Calculations on cleavage of CH2CHCH2* into CH2CHCH* + H* on a δ-Ni2Si(100) slab (cell axes b < a < c) terminated by Ni and pre-covered by 11.5 Si per nm² (periodic surface cell of 1.05 square nanometres) with harmonic transition-state theory on RPBE//rev-vdW-DF2 (remark: the surface itself rearranges; the layer rearranges into a higher form than its reference, and a lower one may exist; the barrier may be too high, as the path starts above the reactants' lowest state) yield a base-10 logarithm of the per-site reverse rate constant in s⁻¹ at 300 °C and unit coverages of 3.4.